Computed values

compound, case, method, remark, result
a-In-Ga-O (cation ratio In:Ga = 1:1), "In atom (bonded to 5 O; 3.84 Å from the defect) (the lower in coupling of 2 such) at an O vacancy holding one H (charge +1; as H on metal; the missing O was bonded to 1 In and 2 Ga; nearest metals Ga at 1.6 Å, In at 2.1 Å, Ga at 2.1 Å, In at 3.5 Å and Ga at 3.7 Å)", r2SCAN, "such values missed their lab check, which had only other elements; a learned potential made the glass", quadrupole coupling C_Q of ¹¹⁵In 138 MHz; field-gradient asymmetry η 0.83
a-In-Ga-O (cation ratio In:Ga = 3:1), "In atom (bonded to 6 O at 2.06 to 2.59 Å), defect-free, quenched sample 7", r2SCAN, "such values missed their lab check, which had only other elements; a learned potential made the glass", quadrupole coupling C_Q of ¹¹⁵In -245 MHz; field-gradient asymmetry η 0.76
a-In-Zn-O (cation ratio In:Zn = 1:1), "In atom (with a share of the trapped electrons; neighbours O at 2.18, 2.21, 2.24 and 2.34 Å; nearest metal Zn at 2.72 Å; 3.32 Å from the defect) at interstitial H (charge -1; as a hydroxyl; nearest metals Zn at 2.5 Å, Zn at 2.6 Å, Zn at 2.7 Å, In at 2.9 Å and Zn at 3.2 Å)", LAK on r2SCAN geometries, "such values missed their lab check, which had only other elements; a learned potential made the glass; it may ionize in a larger cell; metals trap two of the electrons, and in HSE06 such forms are almost never as stable as charge +1", quadrupole coupling C_Q of ¹¹⁵In -148 MHz; field-gradient asymmetry η 0.76
amorphous indium gallium zinc oxide with an atomic ratio of In:Ga:Zn = 1:2:1, "In atom (bonded to 5 O; 3.82 Å from the defect) at an O vacancy (charge +2; the missing O was bonded to 2 Ga and 1 Zn; nearest metals Zn at 2.1 Å, Ga at 2.3 Å, Ga at 2.9 Å, Ga at 3.0 Å and Zn at 3.7 Å)", r2SCAN, "such values missed their lab check, which had only other elements; a learned potential made the glass", quadrupole coupling C_Q of ¹¹⁵In 96 MHz; field-gradient asymmetry η 0.56
amorphous indium gallium zinc oxide with an atomic ratio of In:Ga:Zn = 5:1:3, "In atom (bonded to 5 O; 3.24 Å from the defect) at interstitial H (charge -1; as H on metal; nearest metals Zn at 1.7 Å, In at 1.9 Å, Zn at 2.5 Å, Ga at 2.9 Å and In at 3.2 Å)", r2SCAN, "such values missed their lab check, which had only other elements; a learned potential made the glass; usually not the lowest form at this charge", quadrupole coupling C_Q of ¹¹⁵In -190 MHz; field-gradient asymmetry η 0.51
amorphous indium gallium zinc oxide with an atomic ratio of In:Ga:Zn = 1:4:1, "In atom (bonded to 5 O; to 4 O without the defect; 2.12 Å from the defect) at an O vacancy (charge +2; the missing O was bonded to 1 In and 2 Ga; nearest metals Ga at 2.1 Å, In at 2.1 Å, Ga at 2.6 Å, Ga at 3.0 Å and In at 3.5 Å)", r2SCAN, "such values missed their lab check, which had only other elements; a learned potential made the glass", quadrupole coupling C_Q of ¹¹⁵In 110 MHz; field-gradient asymmetry η 0.59
amorphous In-Ga-Zn oxide (In:Ga:Zn = 10:1:1), "In atom (bonded to 6 O at 2.07 to 2.39 Å), defect-free, quenched sample 5", r2SCAN, "such values missed their lab check, which had only other elements; a learned potential made the glass", quadrupole coupling C_Q of ¹¹⁵In -131 MHz; field-gradient asymmetry η 0.42
a-In-Ga-O (cation ratio In:Ga = 2:1), "In atom (bonded to 6 O at 2.10 to 2.46 Å), defect-free, quenched sample 6", HSE06 on r2SCAN geometries, "such values missed their lab check, which had only other elements; a learned potential made the glass", quadrupole coupling C_Q of ¹¹⁵In 256 MHz
amorphous indium gallium zinc oxide with an atomic ratio of In:Ga:Zn = 5:1:6, "In atom (bonded to 4 O and 1 H; to 6 O without the defect; 2.05 Å from the defect) at an O vacancy holding one H (charge -1; as H on metal; the missing O was bonded to 4 In; nearest metals In at 1.5 Å, In at 2.1 Å, In at 2.2 Å, In at 2.5 Å and Zn at 3.7 Å)", HSE06 on r2SCAN geometries, "such values missed their lab check, which had only other elements; a learned potential made the glass; it may ionize in a larger cell; metals trap two of the electrons, and in HSE06 such forms are almost never as stable as charge +1", quadrupole coupling C_Q of ¹¹⁵In 318 MHz
amorphous In-Zn oxide (In:Zn = 1:5), "In atom (bonded to 4 O; to 5 O without the defect; 2.35 Å from the defect) at an O vacancy (charge +2; the missing O was bonded to 3 In and 1 Zn; nearest metals In at 2.3 Å, In at 2.4 Å, In at 2.7 Å, Zn at 2.8 Å and Zn at 3.2 Å)", LAK on r2SCAN geometries, "such values missed their lab check, which had only other elements; a learned potential made the glass", quadrupole coupling C_Q of ¹¹⁵In -181 MHz
a-In-Zn-O (cation ratio In:Zn = 5:1), "In atom (bonded to 5 O; 2.58 Å from the defect) at interstitial H (charge +1; as a hydroxyl; nearest metals In at 2.6 Å, In at 2.6 Å, In at 2.6 Å, In at 2.8 Å and Zn at 2.8 Å)", HSE06 on r2SCAN geometries, "such values missed their lab check, which had only other elements; a learned potential made the glass; includes a lasting rearrangement of the glass", quadrupole coupling C_Q of ¹¹⁵In 134 MHz
a-In-Zn-O (cation ratio In:Zn = 2:1), "In atom (bonded to 5 O; to 6 O without the defect; 2.23 Å from the defect) at an O vacancy (charge +2; the missing O was bonded to 3 In; nearest metals In at 1.9 Å, In at 2.2 Å, In at 2.5 Å, In at 3.0 Å and In at 3.2 Å)", LAK on r2SCAN geometries, "such values missed their lab check, which had only other elements; a learned potential made the glass", quadrupole coupling C_Q of ¹¹⁵In 271 MHz
amorphous In-Ga-Zn oxide (In:Ga:Zn = 2:1:1), "In atom (bonded to 7 O at 2.13 to 2.62 Å), defect-free, quenched sample 8", r2SCAN, "such values missed their lab check, which had only other elements; a learned potential made the glass", quadrupole coupling C_Q of ¹¹⁵In -166 MHz; field-gradient asymmetry η 0.64
a-In2O3, "In atom (bonded to 6 O; 3.48 Å from the defect) at an O vacancy holding two H (charge 0; as two H on metals; the missing O was bonded to 4 In; nearest metals In at 2.1 Å, In at 2.2 Å, In at 2.4 Å, In at 2.9 Å and In at 3.9 Å)", LAK on r2SCAN geometries, "such values missed their lab check, which had only other elements; a learned potential made the glass", quadrupole coupling C_Q of ¹¹⁵In 126 MHz
amorphous indium gallium zinc oxide with an atomic ratio of In:Ga:Zn = 2:1:3, "In atom (bonded to 5 O; to 6 O without the defect; 3.33 Å from the defect) at interstitial H (charge +1; as a hydroxyl; nearest metals In at 2.6 Å, Ga at 2.6 Å, In at 2.7 Å, In at 3.1 Å and In at 3.2 Å)", LAK on r2SCAN geometries, "such values missed their lab check, which had only other elements; a learned potential made the glass; includes a lasting rearrangement of the glass", quadrupole coupling C_Q of ¹¹⁵In -361 MHz
amorphous indium gallium zinc oxide with an atomic ratio of In:Ga:Zn = 3:1:2, "In atom (bonded to 6 O; 2.48 Å from the defect) at interstitial H (charge -1; as a hydroxyl; nearest metals In at 2.5 Å, In at 2.6 Å, Zn at 2.6 Å, Zn at 2.7 Å and Zn at 2.7 Å)", LAK on r2SCAN geometries, "such values missed their lab check, which had only other elements; a learned potential made the glass; metals trap two of the electrons, and in HSE06 such forms are almost never as stable as charge +1; includes a lasting rearrangement of the glass", quadrupole coupling C_Q of ¹¹⁵In -226 MHz